Simulation summary

monoclinic HfO2 [P21/c], C on O's site, threefold O site, charge +4, C relaxed off the site, like an interstitial beside a vacancy; hybrid DFT (HSE06); on-site force constant of C along the softest direction: 6.9 eV/Å²; intermediate principal on-site spring constant k$_{mid}$ of carbon: 45.0 eV/Å²; on-site spring constant k$_{max}$ of carbon in the direction of greatest stiffness: 51.7 eV/Å²
bixbyite In$_2$O$_3$, C$_{O}$ defect, charge -1, 1 unpaired electron; DFT (PBEsol); on-site force constant of C along the softest direction: 7.5 eV/Å²; intermediate principal on-site spring constant k$_{mid}$ of carbon: 12.1 eV/Å²; on-site spring constant k$_{max}$ of carbon in the direction of greatest stiffness: 20.4 eV/Å²
c-BN, C$_{i}$ defect, charge +1, 1 unpaired electron; DFT (PBEsol) (remark: from a small supercell, whose images affect the defect strongly); on-site force constant of C along the softest direction: 17.7 eV/Å²; intermediate principal on-site spring constant k$_{mid}$ of carbon: 39.9 eV/Å²; on-site spring constant k$_{max}$ of carbon in the direction of greatest stiffness: 85.1 eV/Å²
AlN, C$_{Al}$ defect, charge +1; DFT (r2SCAN); on-site force constant of C along the softest direction: 21.5 eV/Å²; intermediate principal on-site spring constant k$_{mid}$ of carbon: 21.5 eV/Å²; on-site spring constant k$_{max}$ of carbon in the direction of greatest stiffness: 23.4 eV/Å²
AlSb, C$_{Al}$ defect, charge +1; DFT (r2SCAN); direction-independent on-site spring constant k of carbon: 9.1 eV/Å²
diamond-cubic Ge [Fd-3m], C on Ge's site, neutral; DFT (r2SCAN); direction-independent on-site spring constant k of carbon: 11.3 eV/Å²
4H-SiC [P63mc], 4H polytype, hexagonal (h) C site; hybrid DFT (HSE06); on-site force constant of C along the softest direction: 25.8 eV/Å²; intermediate principal on-site spring constant k$_{mid}$ of carbon: 26.3 eV/Å²; on-site spring constant k$_{max}$ of carbon in the direction of greatest stiffness: 26.3 eV/Å²
corundum (Al$_2$O$_3$), C$_{i}$ defect, charge +4; hybrid DFT (HSE06); on-site force constant of C along the softest direction: 25.5 eV/Å²; intermediate principal on-site spring constant k$_{mid}$ of carbon: 77.1 eV/Å²; on-site spring constant k$_{max}$ of carbon in the direction of greatest stiffness: 77.1 eV/Å²
InP, C$_{P}$ defect, charge -1; hybrid DFT (HSE06); direction-independent on-site spring constant k of carbon: 13.2 eV/Å²
zinc blende BAs, C$_{B}$ defect, neutral, 1 unpaired electron; hybrid DFT (HSE06) (remark: rough, as its electronic state depends on the k-points; the force constants are rough); on-site force constant of C along the softest direction: 15.2 eV/Å²; intermediate principal on-site spring constant k$_{mid}$ of carbon: 15.2 eV/Å²; on-site spring constant k$_{max}$ of carbon in the direction of greatest stiffness: 15.3 eV/Å²
ZnO, C$_{O}$ defect, neutral, 2 unpaired electrons; DFT (r2SCAN); on-site force constant of C along the softest direction: 8.1 eV/Å²; intermediate principal on-site spring constant k$_{mid}$ of carbon: 8.6 eV/Å²; on-site spring constant k$_{max}$ of carbon in the direction of greatest stiffness: 14.5 eV/Å²
monoclinic Ga$_2$O$_3$, C$_{O}$ defect, threefold (two tetrahedral Ga neighbors) O site, neutral, C relaxed off the site; DFT (PBEsol); on-site force constant of C along the softest direction: 17.1 eV/Å²; intermediate principal on-site spring constant k$_{mid}$ of carbon: 23.7 eV/Å²; on-site spring constant k$_{max}$ of carbon in the direction of greatest stiffness: 25.6 eV/Å²
tetragonal rutile SnO$_2$, C$_{Sn}$ defect, neutral, C relaxed off the site, like an interstitial beside a vacancy; hybrid DFT (HSE06); on-site force constant of C along the softest direction: 23.3 eV/Å²; intermediate principal on-site spring constant k$_{mid}$ of carbon: 65.4 eV/Å²; on-site spring constant k$_{max}$ of carbon in the direction of greatest stiffness: 72.0 eV/Å²
zinc blende BP [F$\bar{4}$3m], C$_{P}$ defect, charge -1; DFT (PBEsol) (remark: from a small supercell, whose images affect the defect strongly); direction-independent on-site spring constant k of carbon: 20.7 eV/Å²
zinc-blende GeSi [F-43m], C on Ge's site, ordered model, neutral; DFT (r2SCAN); direction-independent on-site spring constant k of carbon: 12.5 eV/Å²
MgO, C$_{O}$ defect, charge -2; DFT (r2SCAN); direction-independent on-site spring constant k of carbon: 23.0 eV/Å²
zinc-blende GaP [F-43m], C on Ga's site, charge +1; hybrid DFT (HSE06); direction-independent on-site spring constant k of carbon: 13.8 eV/Å²